{"compound": "monoclinic HfO2", "space_group": "P21/c", "system": "interstitial Li, net spin 0 μB at charge +1 and 1 μB at charge 0", "method": "HSE06", "remark": "one charge is never the lowest (negative U); from an extrapolated curve; such barriers missed their lab check, and real ones can be far lower", "classical electron capture barrier at charge +1 from the configuration coordinate diagram [eV]": 0.08, "Marcus barrier for electron capture in charge state +1 [eV]": 0.10}